Calculated properties

Ba3In2O5F2 [I4/mmm, #139], Pb(In), 1 in 4 by vdW-DF-cx (remark: doubtful: it includes the strain energy of another functional's geometry) → substitutional energy 2.27 eV
rutile TiO2 [P42/mnm], N substituting for O, 1 in 16 by MACE-MPA-0 (machine-learned potential) → substitutional energy 4.20 eV
2H-MoSe2 [P63/mmc], Sb substituting for Mo, 1 in 8 by TPSS (remark: doubtful: it includes the strain energy of another functional's geometry) → substitutional energy 4.51 eV
IrO2 [P42/mnm, #136], Cl(O), 1 in 16 by DFT (LDA) (remark: doubtful: it includes the strain energy of another functional's geometry) → substitutional energy 3.03 eV
GeCSi6 [R3, #146], Ga(Ge), 1 in 4 by DFT (LDA) (remark: doubtful: it includes the strain energy of another functional's geometry) → substitutional energy 0.04 eV
CoAl [R-3m, #166], Fe(Co), 1 in 16 by MACE-MPA-0 (machine-learned potential) → substitutional energy 0.23 eV
InTe [P63/mmc], Pb substituting for In, under -1.2% of biaxial strain in the (0001) plane, 1 in 16 by LAK (remark: doubtful: it includes the strain energy of another functional's geometry) → substitutional energy 1.24 eV
AlB4N4P [R3m, #160], Si(B) (site 4 of 4), 1 in 16 by DFT (LDA) (remark: doubtful: it includes the strain energy of another functional's geometry) → substitutional energy 4.22 eV
AlN, C(N), 1 in 18 by PBE+D3(BJ) (remark: doubtful: it includes the strain energy of another functional's geometry) → substitutional energy 5.09 eV
Au3CuIn2 [P4mm], Ag substituting for Au (next to 1 Au, 4 Cu and 5 In), 1 in 12 by DFT-PBEsol → substitutional energy 0.33 eV
PtPdSi [F-43m, #216], Au(Pd), 1 in 8 by DFT-PBE (remark: doubtful) → substitutional energy 1.28 eV
Hf3TiN4 [P-1, #2], Zr(Hf) (site 2 of 2), under +1.5% of biaxial strain in the (010) plane ({110} on the underlying cubic axes), 1 in 12 by revPBE (remark: doubtful: it includes the strain energy of another functional's geometry) → substitutional energy -0.09 eV
LuAu2In [Fm-3m, #225], Pd(Au), 1 in 16 by DFT-PBE → substitutional energy -0.32 eV
LiO [P-62m, #189], N(O) (site 2 of 2), 1 in 18 by DFT-PBEsol → substitutional energy 3.31 eV
CdTe, Cl(Te), 1 in 16 by DFT-PBE → substitutional energy 0.24 eV
InGa2AlAs4 [R3m], Ru substituting for Ga (site 1 of 4), 1 in 12 by DFT-r2SCAN → substitutional energy 2.26 eV
MgZn2Te3 [Imm2, #44], Al(Zn), 1 in 10 by PET-OMat-S (machine-learned potential) → substitutional energy 0.60 eV
Zr2IrAuSn2 [R3m, #160], Fe(Ir), 1 in 4 by optB88-vdW (remark: doubtful: it includes the strain energy of another functional's geometry) → substitutional energy 1.78 eV
half-Heusler TiPtGe, Al(Ge), 1 in 8 by DFT-PBE → substitutional energy 0.32 eV
SnSe2, Ga substituting for Sn in a sheet, 1 in 12 by DFT-PBEsol → substitutional energy 0.71 eV
Si4CGe3 [Pm], B substituting for C (site 2 of 2), 1 in 4 by DFT-PBE → substitutional energy -0.82 eV
monoclinic ZrO2, Cl(O) (4-fold site), 1 in 16 by DFT-PBEsol (remark: doubtful: it includes the strain energy of another functional's geometry) → substitutional energy 5.12 eV
MgZnO2 [R-3m, #166], N(O), 1 in 14 by LAK (remark: doubtful: it includes the strain energy of another functional's geometry) → substitutional energy 5.54 eV
MgAu2PbSn2 [R3m, #160], Cd(Pb), 1 in 4 by PET-OMat-S (machine-learned potential) → substitutional energy -0.20 eV